Computed values

Task: estimate the r2SCAN ΔSCF on HSE06 geometries result for a Ge atom (bonded to 3 Si at 2.39 to 2.72 Å and 1 Ge at 2.43 Å; 2.1 Å from the defect's centre; 7.7 Å into the Si0.75Ge0.25 from the other interface) at a Si vacancy (charge -2; 8.9 Å into the Si0.75Ge0.25 from the interface) in a stack of SiO2-capped Si0.75Ge0.25(001) pseudomorphically strained to silicon (remark: atoms' shifts narrowly missed their lab check; one small model of the interface; the alloy is an ordered stand-in).
Answer: ΔBE (Ge 2p, same atom, with defect minus without) -0.96 eV

Task: estimate the r2SCAN ΔSCF on HSE06 geometries result for a Ge atom (bonded to 1 F at 1.75 Å and 3 Ge at 2.40 to 2.44 Å; bonded to the added F; 1.1 Å into the Ge from the interface) at a Ge dangling bond (backed by three Ge) with added F (charge 0; 0.7 Å into the Ge from the interface) in a stack of nitrided GeO2 on Ge(001) (remark: atoms' shifts narrowly missed their lab check; one small model of the interface).
Answer: Ge 2p CLS vs. the average BE inside defect-free Ge 0.58 eV

Q: What does PBEsol ΔSCF on r2SCAN geometries give for the (Ca_Zr + Ge_Zr) complex in monoclinic ZrO2 (charge -2, atom: Ge with 6 O at 1.82 to 2.08 Å, part of the defect) (remark: such values missed their lab check)?
A: The ΔE_B(Ge 2p) relative to Ge_Zr (q = 0) is -0.43 eV.